Calculated properties

Compound  Symmetry  System  Method  Remark  Result
Al(110) surface carrying 26.7 adsorbed hydrogen atoms per nm², with no termination before adsorption  -  removal of one surface atom as Al(g), periodic surface cell, 0.90 nm² in area  RPBE//r²SCAN+rVV10  not checked against measurements; a rebuilt layer, which a real surface needn't reach; an upper bound  removal energy (at the easiest site found, with any ligands taken from the surface) 3.12 eV
thermal ALD of Ru on Ru(10$\bar{1}$1) using Ru(tmm)(CO)$_3$ and NH$_3$  -  doses: 10 Pa for 2 s then 100 Pa for 10 s, with 5 s purges, tmm: trimethylenemethane  a mean-field microkinetic model on r²SCAN+rVV10//rev-vdW-DF2 (worse than guessing on published processes)  this model missed its lab check; the model has no sink for the precursor's carbon, so any that stays limits growth  lowest temperature of the ALD window (scanned from 50 to 400 °C) 400 °C
bare Mo(110)  -  tricarbonyl(cycloheptatriene)molybdenum adsorbed on a full inhibitor layer of butylphosphonic acid (bound by BuPO3H2 → PC4H10O3* + ½ H2; 5.9 per nm²), less one molecule per cell,, 1.54 nm² cell, gas at 10 Pa  transition-state theory on rev-vdW-DF2//r²SCAN+rVV10  not checked against measurements; the reference layer relaxed to a lower form; with estimated vibrations  log10 of the equilibrium fractional coverage by the intact molecule, ignoring reactions (250 °C) -10.0
process B(OH)$_2$(OB(OH)$_2$) + H$_2$O → B(OH)$_3$ + B(OH)$_3$ under aqueous conditions  -  undissociated solutes at 1 mol L⁻¹ in pure water, no explicit solvent molecules  ωB97M-V/C-PCM//B3LYP-D4  checked against only a few measurements  Gibbs energy of reaction at 25 °C -16.5 kJ/mol
HfNi$_2$Si$_2$  I4/mmm  single-crystalline, specularity parameter p = 0, average over crystal orientations  r²SCAN with spin–orbit coupling + a Boltzmann size-effect model  not checked against measurements; its bulk resistivity comes from a calculation that missed its lab check  square-wire resistivity at 295 K (5 nm wide) 33.8 μΩ cm; square-wire resistivity at 295 K (10 nm wide) 23.4 μΩ cm; square-wire resistivity at 295 K (20 nm wide) 18.1 μΩ cm; square-wire resistivity at 295 K (50 nm wide) 15.0 μΩ cm
bare W(110) surface  -  full inhibitor layer of trimethylamine (bound by NMe3 → C3H8N* + ½ H2), 3.4 molecules per nm² in a 1.48 nm² surface cell  r²SCAN+rVV10  its electronic state is in doubt  mean length of the N-W bonds to the surface 2.33 Å; mean length of the C-W bonds to the surface 2.41 Å; mean Bader charge of a molecule's largest adsorbed fragment -0.60 e; change in the cell's dipole moment from the uninhibited surface (positive if its positive end points outward) 2.21 e Å
platinum (Pt)  Fm$\bar{3}$m  oxygen interstitial defect ($\mathrm{O_{i}}$), at 1 bar O$_2$, assuming no compound formation  RPBE on rescaled r²SCAN geometries  the same calculation in r2SCAN missed its lab check on heats of solution; run without spin, though r2SCAN would give the crystal moments  log10 of the solubility in O atoms per host atom (100 °C) -29.1; log10 of the solubility in O atoms per host atom (400 °C) -18.2; log10 of the solubility in O atoms per host atom (800 °C) -13.0
CuAl  C2/m  Mg on Al's site, the 4i Al site whose nearest neighbor is Cu at 2.43 Å, cell with β = 125°  r²SCAN  -  relaxation volume (240-site supercell) 3.9 Å³; distance from the defect atom to the nearest Cu atom 2.50 Å; displacement of the Mg defect atom from the center of its site 0.07 Å; Bader charge of the Mg defect atom 1.58 e
the gas-phase dissociation Pb(OH) → Pb + OH  -  -  r²SCAN-D4//ωB97X-D3(BJ)  not checked against measurements; an atom's spin-orbit lowering may be too small  bond dissociation energy at 0 K 2.84 eV
α-cristobalite SiO2(101) with 4.9 single silanols per nm²  -  band of the O-H stretch of weakly hydrogen-bonded OH bonded to Si (one mode per cell) at the reacting site before the step O-H* + SiH2I2 → O-SiH2I* + HI, 1.6 nm² cell  PBEsol  not checked against measurements  infrared intensity (per cell, field normal to the surface) 15 km/mol
non-crystalline Ta$_2$O$_5$ with 4.7 surface OH groups per square nanometer  -  reaction O-H* + Hf(OiPr)4 → O-Hf(OiPr)3* + iPrOH (Hf(OiPr)4 = tetraisopropoxohafnium), 1.27 nm² of surface per supercell  rev-vdW-DF2//r²SCAN+rVV10  not checked against measurements; one patch of a glass that a learned potential made; the path is probably at a poor site; the slab has a lower form  reaction energy (from the separated reactants to the adsorbed products) -1.87 eV; reaction energy (from the separated reactants to the separated products) -1.32 eV; reaction energy (from the separated reactants to the separated products, with the surface annealed) -1.96 eV; desorption energy of the gaseous product 0.54 eV
the gas-phase reaction cyclo[C(CH3)(SiH3)CHCHCHCH] → cyclo[C(CH2)CHCHCHCH] + SiH4  -  -  r²SCAN-D4//PBE0-D3(BJ)  the same calculation in ωB97M-V missed its lab check on main-group barriers  activation enthalpy at 298 K (one step) 275.9 kJ/mol
SrHg$_2$In$_2$  I4/mmm  r2SCAN lattice parameters and atomic positions  HSE06 + Boltzmann transport with a constant mean free path  the same calculation in r2SCAN missed its lab check; a component's sign depends on the scattering that is assumed  ordinary weak-field Hall coefficient at 295 K (negative if electron-like) (field along a) 2.46 ×10⁻¹⁰ m³/C; ordinary weak-field Hall coefficient at 295 K (negative if electron-like) (field along c) 1.06 ×10⁻¹⁰ m³/C; ordinary weak-field Hall coefficient at 295 K (negative if electron-like) (averaged over directions) 1.99 ×10⁻¹⁰ m³/C
bare Co(0001)  -  Si atom (in C2H6Si; bonded to 2 C, and to 2 Co of the surface) of the adsorbed product of the step SiMe3* → SiMe2* + Me* (earlier: SiMe3(NMe2) dissociates at its bond to NMe2), coverage 1.19 per nm²  r²SCAN ΔSCF on r²SCAN+rVV10 geometries  not checked against measurements; the product may have lower forms  core-level Si 2p3/2 binding-energy shift (relative to Si bonded to N and 3 C in gaseous SiMe3(NMe2), after adding the adsorbate-free surface's work function) -1.77 eV; initial-state part of the Si 2p3/2 shift (relative to Si bonded to N and 3 C in gaseous SiMe3(NMe2), after adding the adsorbate-free surface's work function) 1.64 eV; final-state (screening) part of the Si 2p3/2 shift (relative to Si bonded to N and 3 C in gaseous SiMe3(NMe2), after adding the adsorbate-free surface's work function) -3.41 eV
product complex of the gas-phase reaction HfCpCl3 + SiH(OSiH3)3 → Hf(Si(OSiH3)3)Cl3 + CpH  -  singlet; second reactant: a molecular model of a hydride; surface modeled: silica  PW6B95-D3(BJ)//ωB97X-D3(BJ)  not checked against measurements  enthalpy at 298 K relative to the separated reactants 174.5 kJ/mol
splitting of molecularly adsorbed Si$_2$ into 2 Si adatoms on Al/Co-terminated CoAl(110)  -  -  r²SCAN+rVV10//rev-vdW-DF2  not checked against measurements; the slab's lower magnetic state isn't used  reaction energy (each species adsorbed separately) -0.11 eV